DFT results

Crystal, Symmetry, Case, Method, Remark, Result
wurtzite ZnO with 4.17% Li and 4.17% In on the cation sublattice, -, "relaxed lattice parameters and positions (zero stress), one Zn44Li2In2O48 SQS, no configurational averaging", HSE06 hybrid DFT, not checked against measurements, a lattice parameter 3.260 Å; c lattice parameter 5.223 Å
a-SiO2 with 4.1 F/nm², -, "ligand transfer F* + SiCl2(CH3)2 → Cl* + SiFCl(CH3)2, which hands Cl to a top Si atom (originally bonded to 3 O and 1 F), lateral cell area of 1.45 nm²", r2SCAN+rVV10, one patch of a glass that a learned potential made, new Cl–Si bond length in the product 2.01 Å
carbon interstitial in the subsurface region of tetragonal WSi2(112) (Si-terminated), -, "1.2 C/nm², most stable site at a depth of 2.15–4.3 Å", RPBE on rescaled rev-vdW-DF2 geometries, the same calculation in rev-vdW-DF2 missed its lab check on pure metals; a host atom moved far off its site, reaction energy for CH4(g) → C(absorbed) + 2 H2(g) (negative if exothermic) 4.56 eV; energy relative to the C adatom 2.12 eV
first intermediate in the aqueous cleavage of the Ge-H bond of GeH(GeH3)2-H (a cluster model of germanium) by water (helped by ethylenediamine), -, "3 further explicit waters, etchant at 1 mol/L, associative path; at this point: adduct", B3LYP-D4/C-PCM, -, Ge-H bond distance (bond to the leaving group) 1.543 Å; Ge-O bond length (entering group) 2.062 Å; entering group–reaction centre–leaving group bond angle 86 °
the reaction TaF* + H* → Ta* + HF* on Si-terminated TaSi2(10-12), -, -, RPBE//rev-vdW-DF2, this method puts whole depositions too far uphill, ΔE_rxn (species adsorbed separately) 2.54 eV
gas-phase reaction Si(OCH3)3(CH2CH2CH3) + SiH(OSiH3)3 → SiH(OCH3)2(CH2CH2CH3) + Si(OCH3)(OSiH3)3, -, second reactant: a molecular model of a hydride; surface modeled: silica, transition-state theory with Eckart tunneling on PW6B95-D3(BJ)//ωB97X-D3(BJ), not checked against measurements, log10 of the high-pressure-limit rate constant (cm³ molecule⁻¹ s⁻¹) at 100 °C -28.0; log10 of the high-pressure-limit rate constant (cm³ molecule⁻¹ s⁻¹) at 200 °C -25.7; log10 of the high-pressure-limit rate constant (cm³ molecule⁻¹ s⁻¹) at 300 °C -24.2; log10 of the high-pressure-limit rate constant (cm³ molecule⁻¹ s⁻¹) at 400 °C -23.1
gas-phase dissociative ionization e⁻ + TaCl3(NEtMe) → TaCl3⁺ + NEtMe + 2 e⁻, -, -, ωB97M-V//ωB97X-D3(BJ), not checked against measurements, thermochemical onset at 0 K 11.42 eV
InP (indium phosphide), F-43m, intrinsic stacking fault (ISF) on (111), r2SCAN meta-GGA, -, fault energy per unit area 20.2 mJ/m²; unrelaxed fault energy 20.6 mJ/m²
substitutional Si on the Mo site in the Mo(110)/amorphous SiO2/Mo(110) stack with 1.8 extra O atoms per nm², -, "electrode termination layer at interface 1, bonded to 6 Mo and 2 O atoms, sheet density 8.9×10¹³/cm²", DFT (PBEsol), one site in one model; includes another atom's leaving its site, Bader effective charge of the Si atom (negative = electrons gained) -0.38 e
Hacac adsorbed on Si-terminated MnP-type RhSi(011) (axes b < a < c), -, Hacac: acetylacetone (enol), r2SCAN+rVV10//rev-vdW-DF2, the same calculation in rev-vdW-DF2 missed its lab check, "energy of adsorption (negative = exothermic) -1.68 eV; formation energy referenced to gas-phase CH4, H2O and H2 4.34 eV"
a-InGaZnO (In:Ga:Zn = 1:1:2), -, "In atom (bonded to 5 O; 3.67 Å from the defect) at interstitial H (charge -1; as H on metal; nearest metals Zn at 1.5 Å, In at 2.0 Å, In at 3.3 Å, Zn at 3.6 Å and In at 3.7 Å)", LAK on r2SCAN geometries, "such values missed their lab check, which had only other elements; a learned potential made the glass; usually not the lowest form at this charge; includes a lasting rearrangement of the glass", ¹¹⁵In quadrupolar coupling constant C_Q -125 MHz
RuHCl(CO)3 adsorbed on Al-terminated RuAl(100), -, -, RPBE//rev-vdW-DF2, "the same calculation in rev-vdW-DF2 missed its lab check; some starts fell apart, so it may be short-lived", "formation energy with Ru(s), CH4(g), H2O(g), HCl(g) and H2(g) as reference species 3.72 eV"
inward migration of oxygen at the Al/Rh-terminated (110) surface of RhAl, -, "O overlayer of areal density 5.3 nm⁻² (4 atoms per cell), most weakly held atom penetrating from its optimal site on the surface to its optimal site no more than 2.15 Å beneath it, remainder left adsorbed", RPBE + harmonic transition-state theory on rescaled rev-vdW-DF2 geometries and vibrations, not checked against measurements, log₁₀(k/s⁻¹) at 200 °C -12.8; log₁₀(k/s⁻¹) at 300 °C -8.3; log₁₀(k/s⁻¹) at 400 °C -5.2
ZrN (zirconium nitride), Fm-3m, "randomly distributed H_N substitutional defects, 12% of N sites, equivalent to 5.8 per 100 total lattice sites, no thermal vibrations, isotropic average", PBEsol + Kubo-Greenwood, not checked against measurements, residual (zero-temperature) resistivity 65.7 μΩ-cm; residual electrical resistivity normalized by defect concentration 11 μΩ cm per % of sites
Ta (tantalum), Im-3m, "O(i), P_O2 = 1 bar, solid solution only, compounds not considered", r2SCAN+rVV10 on rescaled r2SCAN geometries, "the same calculation in r2SCAN missed its lab check on heats of solution; beyond the dilute limit, so only a formal value", log10 of the oxygen solubility (atoms per host atom) at 100 °C 53.5; log10 of the oxygen solubility (atoms per host atom) at 400 °C 27.8; log10 of the oxygen solubility (atoms per host atom) at 800 °C 16.0
"hydroxylated monoclinic HfO2(-111) surface (2.3 terminal OH/nm², 2.3 bridging OH/nm²)", -, "C atom (bonded to 2 H and 2 C) of intact adsorbed (3-aminopropyl)triethoxysilane, θ = 0.76 nm⁻²", PBEsol ΔSCF on r2SCAN+rVV10 geometries, "its lab check passed, but had no case like this; partly dissociated, with a bond stretched by over 18%; a bond of the surface opens", "C 1s core ionization energy (relative to the vacuum level of the surface with no adsorbate, calibrated using one experimental peak) 289.81 eV"